The Pt_i defect in 4H-silicon carbide (most stable geometry for each charge state) was studied in HSE06 (remark: not checked against measurements), where its charge-state transition level (+2/+1) referenced to the VBM equals 0.71 eV, its pressure dependence of the (+2/+1) level above E_V, d(E_T − E_V)/dP equals 1 meV/GPa and its pressure coefficient of the energy separation from the (+2/+1) level up to the CBM equals 1 meV/GPa.